DFT results

1. Si3C [Cmcm], neutral C vacancy, 32-atom cell: GGA-PBEsol density of states within about 0.4 eV of the Fermi level 0.165 states/eV per atom
2. Ni5PdGe3 [Amm2, orthorhombic]: SOGGA density of states within about 0.4 eV of the Fermi level 0.487 states/eV per atom, energy of mixing from Pd2Ge and Ni2Ge in the P-62m structure 39.19 meV/atom